Calculated properties

| compound | symmetry | theory | remark | result | experiment |
|---|---|---|---|---|---|
| germanium-I | - | r2SCAN | - | Poisson's ratio (Hill average) 0.199; Vickers hardness (empirical estimate) 8.323 GPa; longitudinal speed of sound in a polycrystal 5.275 km/s; transverse speed of sound in a polycrystal 3.235 km/s; elastic Debye temperature 374.4 K | Poisson's ratio 0.278 (close to -s12/s11, cube-axis value), microindentation hardness 800 kgf/mm², or 7.85 GPa (single crystal), longitudinal speed of sound 5.41 km/s, transverse speed of sound 3.207 km/s (cubic, 0 K), Debye temperature 374 K |
| Pd (palladium) | Fm-3m | PBEsol | doubtful | Poisson's ratio (Hill average) 0.382; longitudinal speed of sound in a polycrystal 4.773 km/s | Poisson's ratio 0.39 (296 K, annealed), longitudinal speed of sound 4.54 km/s (fcc, 293 K) |
| Li3As | Pm-3m | PBEsol | doubtful | Poisson's ratio (Hill average) 0.280; longitudinal speed of sound in a polycrystal 4.798 km/s | - |
| NaBaTiBiO6 | F-43m, No. 216 | PBE | - | Poisson's ratio (Hill average) 0.288; longitudinal speed of sound in a polycrystal 5.964 km/s; transverse speed of sound in a polycrystal 3.253 km/s; elastic Debye temperature 451.7 K | - |
| Cu<sub>2</sub>Na | Fd-3m | LDA | - | Poisson's ratio (Hill average) 0.274; longitudinal speed of sound in a polycrystal 4.969 km/s; transverse speed of sound in a polycrystal 2.774 km/s; elastic Debye temperature 379.2 K | - |
| rock-salt PbSe | Fm-3m | rev-vdW-DF2 | - | Poisson's ratio (Hill average) 0.260; longitudinal speed of sound in a polycrystal 3.306 km/s; transverse speed of sound in a polycrystal 1.882 km/s; elastic Debye temperature 201.9 K | Poisson's ratio 0.29 (rock salt, ultrasonic sound velocity), longitudinal speed of sound 3200 m/s (300 K, ultrasonic pulse-echo), transverse speed of sound 1750 m/s (300 K, ultrasonic pulse-echo), Debye temperature 138 K (200 K, calorimetric) |
| alpha-tin | - | revPBE | - | Poisson's ratio (Hill average) 0.250; Vickers hardness (empirical estimate) 3.070 GPa; longitudinal speed of sound in a polycrystal 3.401 km/s; transverse speed of sound in a polycrystal 1.965 km/s; elastic Debye temperature 194.1 K | Debye temperature 210 K (gray); Sn (I41/amd): longitudinal speed of sound 3320 m/s (298 K, rolled), transverse speed of sound 1670 m/s (298 K, rolled); Sn (beta (white tin), I41/amd): Poisson's ratio 0.33; Sn (body-centred tetragonal, I41/amd): Knoop hardness 7 kgf/mm² |
| Pb<sub>3</sub>Na | P4/mmm | MACE-MPA-0 (machine-learned potential) | doubtful | Poisson's ratio (Hill average) 0.338; longitudinal speed of sound in a polycrystal 2.351 km/s; transverse speed of sound in a polycrystal 1.163 km/s; elastic Debye temperature 125.3 K | - |